1. solid Pb(C6H12NS2)2 (C6H12NS2 has SMILES CCN(C(=S)[S-])C(C)C), molecular crystal, space group C2/c, 2 formula units per primitive cell: rev-vdW-DF2 lowest Γ-point optical phonon wavenumber 22 cm⁻¹